DFT results

rock-salt nickel monoxide (at 15 GPa) was studied in DFT-PBE (remark: doubtful), where its DOS near E_F (about ±0.2 eV) equals 0.893 states/eV per atom and its ⟨v_F⟩ equals 4.244 10⁵ m/s.

Within optB88-vdW, elemental tin (Sn) in I-43d is found to have a DOS near E_F (about ±0.2 eV) of 0.607 states/eV per atom.

Within PET-OMat-S (machine-learned potential), CoNi2Si6 in Immm (+3% biaxial strain in the (001) plane) is found to have a V/N of 13 Å³ per atom.

RbY2CuS4 in Cmcm (on the lattice of KY2CuS4) was studied in r²SCAN+rVV10, where its calculated direct gap E_g,dir equals 1.227 eV.

Within DFT-PBE, C3Si2Sn in P3m1 is found to have an elastic tensor component C13 of 44.56 GPa, an elastic tensor component C33 of 408.9 GPa and an elastic tensor component C44 of 91.44 GPa.

3R-copper indium oxide (-3% biaxial strain in the (0001) plane) was studied in DFT-PBEsol, where its strain-induced change in total energy equals 15.72 meV/atom and its ⟨σ_∥⟩ (tension positive) equals -6.126 GPa.

CdHgS2 in P3m1 was studied in DFT-PBEsol, where its calculated energy band gap equals 0.2 eV.

HgPbS2 in Amm2 was studied in rev-vdW-DF2, where its V/N equals 25 Å³ per atom.